Calculated properties

- HfCoNiGa [Imm2]: BEEF-vdW DOS near EF (about ±0.4 eV) 0.825 states/eV per atom
- BaPdGe3 [I4mm], P = 0.5 GPa: MACE-MPA-0 (machine-learned potential) frequency of the lowest Γ-point optical mode (negative values denote imaginary frequencies) 84.40 cm⁻¹
- columbite titanium dioxide, -1.2% [010] uniaxial strain: r2SCAN longest Ti bond length in the first coordination shell 2.083 Å, average strain perpendicular to the loading direction 0.357 %
- CaPtH4 [Immm]: RPA@r²SCAN ΔHf -0.46 eV per atom
- Ca2CuInS4 [I-42m]: HSE06 computed Eg 2.19 eV
- B4P3Sb [P3m1], uniaxial strain ∥ [1-100]: +1%, transverse dimensions constant: PET-OMat-S (machine-learned potential) (remark: without LO-TO splitting) highest-frequency Γ mode without LO–TO splitting 757 cm⁻¹
- Nb2TaMo [C2/m]: PBEsol (remark: without LO-TO splitting) highest-frequency Γ mode without LO–TO splitting 222 cm⁻¹
- CaSrGaSi [Amm2]: mBEEF DOS near EF (about ±0.2 eV) 0.301 states/eV per atom
- AlTaO4 (aluminum tantalate) [C2/c]: DD-RSH-CAM computed direct band gap 6.274 eV
- BaSrPb2O6 [I-42m]: LDA ΔHf -2.07 eV per atom
- TiSi2O6 [P-31m]: r2SCAN ε(0) 27.8
- HfTaNbAu [I4/mmm]: r2SCAN mass per unit volume 14.54 g cm⁻³, average distance from each atom to its closest neighbor 2.873 Å, a-axis length 4.805 Å, lattice constant c 12.84 Å, average distance from Ta to its 14 nearest neighbors 3.082 Å, average distance from Hf to its 14 nearest neighbors 3.080 Å